First-principles data

## ZrTaBe2Si2 (P-3m1)
r2SCAN results
calculated density: 7.08 g cm⁻³
signed distance to the hull of all other phases (positive above): 78 meV atom⁻¹
E_coh: 5.64 eV atom⁻¹
DOS at EF: 0.27 per eV per atom

## tetragonal BP (boron phosphide) (P42/mnm)
r2SCAN results
calculated density: 2.82 g cm⁻³
signed distance to the hull of all other phases (positive above): 151 meV atom⁻¹
E_coh: 5.12 eV atom⁻¹
measured: BP (F-43m): cohesive energy 984 kJ/mol, or 5.1 eV per atom (heats of formation); BP (zincblende, F-43m): density 2.94 g/cm³

## B2 lanthanum arsenide
r2SCAN+rVV10 results
calculated density: 6.87 g cm⁻³
signed distance to the hull of all other phases (positive above): 382 meV atom⁻¹
E_coh: 5.10 eV atom⁻¹
DOS at EF: 0.26 per eV per atom
measured: LaAs (Fm-3m): cohesive energy 1039 kJ/mol (heats of formation)

## tetragonal Cd2SiAs2Br2 (I-42d)
r2SCAN+rVV10 results
calculated density: 4.93 g cm⁻³
signed distance to the hull of all other phases (positive above): 78 meV atom⁻¹
E_coh: 2.84 eV atom⁻¹

## ZnSiAs2 (P-4m2)
r2SCAN results
calculated density: 4.72 g cm⁻³
E_coh: 3.19 eV atom⁻¹
measured: ZnSiAs2 (chalcopyrite, I-42d): density 4.7 g/cm³

## triclinic UO2(SO4) (uranyl sulfate) (P-1)
r2SCAN+rVV10 results
calculated density: 5.16 g cm⁻³
signed distance to the hull of all other phases (positive above): 26 meV atom⁻¹
E_coh: 5.63 eV atom⁻¹
measured: UO2(SO4) (phase not stated): density 5.24 g/cm³

## orthorhombic AlSb2 (Cmc21)
r2SCAN+rVV10 results
calculated density: 4.72 g cm⁻³
signed distance to the hull of all other phases (positive above): 81 meV atom⁻¹
E_coh: 3.19 eV atom⁻¹

## cubic Cd4Te3Se (P-43m)
r2SCAN+rVV10 results
calculated density: 5.74 g cm⁻³
signed distance to the hull of all other phases (positive above): 11 meV atom⁻¹
E_coh: 2.50 eV atom⁻¹